First-principles data

| Crystal | Space group | Method | Result |
|---|---|---|---|
| Cr4ReB3 | I4/mcm, #140 | r2SCAN meta-GGA | volumetric mass density 9.02 g/cm3; atomization energy per atom 5.20 eV/atom; total DOS at the Fermi energy 0.68 per eV per atom |
| double perovskite Cs2AgFeBr6 | - | r²SCAN+U | E_f -1.23 eV/atom |